We ran r²SCAN on Bi3 Ga1 O6 (Cmc2_1) and found that its electron DOS mass mde is 2.8 m0, its CB effective density of states at 300 K is 1.2e+20 cm^-3, its energy distance from the lowest conduction band to the next is 0.00 eV, its effective mass of a hole (m*h) is 2.9 m0, its m*_DOS,h is 3.9 m0 and its effective density of states in the valence band at 300 K is 2e+20 cm^-3. When Am1 O8 Th3 (R-3m) is calculated with r²SCAN, the electron DOS mass mde is 13 m0, the CB effective density of states at 300 K is 1.2e+21 cm^-3, the energy separation to the next conduction band of the same spin is 0.69 eV, the effective mass of a hole (m*h) is 3.7 m0, the m*_DOS,h is 5.0 m0 and the effective density of states in the valence band at 300 K is 2.8e+20 cm^-3.